First-principles data

TaMoTiSe6 (space group P3m1, no. 156) by rVV10 => frequency of the lowest Γ-point optical mode (negative values denote imaginary frequencies) 21.10 cm-1
Si3As4 (space group P-43m, no. 215), [111] axis strained uniaxially by -3% by DFT-PBEsol => frequency of the lowest Γ-point optical mode (negative values denote imaginary frequencies) 86.97 cm-1
NdAs2O4Cl (space group P4/mmm, no. 123) by MACE-MPA-0 (machine-learned potential) => frequency of the lowest Γ-point optical mode (negative values denote imaginary frequencies) -250.8 cm-1
GaAl2PAs2 (space group Imm2, no. 44), +2.25% shear deformation between [100] and [001] by DFT-PBEsol => frequency of the lowest Γ-point optical mode (negative values denote imaginary frequencies) 90.37 cm-1, direction-averaged optical dielectric constant 10.12, directionally averaged long-wavelength refractive index 3.181